1. potassium tetrabromomercurate (Pbam, No. 55): r2SCAN+rVV10 mean atoms-in-molecules (AIM) charge on K 0.84 e, mean atoms-in-molecules (AIM) charge on Hg 0.77 e, mean atoms-in-molecules (AIM) charge on Br -0.61 e
2. Rb2MnCr2Se6 (C2/m, No. 12): r2SCAN+rVV10 mean atoms-in-molecules (AIM) charge on Rb 0.80 e, mean atoms-in-molecules (AIM) charge on Mn 1.20 e, mean atoms-in-molecules (AIM) charge on Cr 1.28 e, mean atoms-in-molecules (AIM) charge on Se -0.89 e
3. B2 AgCd: r2SCAN meta-GGA mean atoms-in-molecules (AIM) charge on Ag -0.24 e, mean atoms-in-molecules (AIM) charge on Cd 0.24 e
4. LaMg2PtSn (I4mm, No. 107): r2SCAN meta-GGA mean atoms-in-molecules (AIM) charge on La 1.57 e, mean atoms-in-molecules (AIM) charge on Mg 1.49 e, mean atoms-in-molecules (AIM) charge on Pt -2.69 e, mean atoms-in-molecules (AIM) charge on Sn -1.85 e
5. Ta2GaC MAX phase: r2SCAN meta-GGA mean atoms-in-molecules (AIM) charge on Ta 1.34 e, mean atoms-in-molecules (AIM) charge on Ga -0.67 e, mean atoms-in-molecules (AIM) charge on C -2.01 e
6. Sr3Ni3Ga8 (Immm): r2SCAN meta-GGA mean atoms-in-molecules (AIM) charge on Sr 1.33 e, mean atoms-in-molecules (AIM) charge on Ni -0.50 e, mean atoms-in-molecules (AIM) charge on Ga -0.31 e
7. Sb16Se21S3 (P-1, No. 2): r2SCAN+rVV10 mean atoms-in-molecules (AIM) charge on Sb 1.04 e, mean atoms-in-molecules (AIM) charge on Se -0.67 e, mean atoms-in-molecules (AIM) charge on S -0.85 e
8. C6H14O5 (P21, No. 4): r2SCAN+rVV10 mean atoms-in-molecules (AIM) charge on C 0.42 e, mean atoms-in-molecules (AIM) charge on H 0.25 e, mean atoms-in-molecules (AIM) charge on O -1.20 e